At the r²SCAN+rVV10 shifted to the HSE06 gap level, C10H8CdCl2N2 (space group Pban) shows an index of refraction for a-polarized light (589 nm) of 2.01, a refractive index along the b axis at 589 nm of 1.91 and a n_c(589 nm) of 1.64.

At the r²SCAN+rVV10 shifted to the HSE06 gap level, K3LaU2Se6 (space group C2/m) shows a refractive index for 589 nm light polarised at an angle of 43° to the a-axis of 1.92, an index of refraction at 43° to the b-axis for a wavelength of 589 nm of 2.19 and a refractive index at 589 nm approximately along c* of 2.22.

At the r²SCAN+U shifted to the HSE06 gap level, fayalite (Fe2SiO4) shows an index of refraction for a-polarized light (589 nm) of 1.84, a refractive index along the b axis at 589 nm of 1.87 and a n_c(589 nm) of 1.87. In experiments on Fe2SiO4 (Pnma), the refractive index is 1.86 (fayalite, at 589 nm, single value) and the refractive index is 1.865 (olivine, at 589 nm, mean index).

At the r²SCAN+rVV10 shifted to the HSE06 gap level, FrYS2 (space group R-3m) shows a refractive index perpendicular to the c axis at 589 nm of 2.31 and a n_c(589 nm) of 2.27.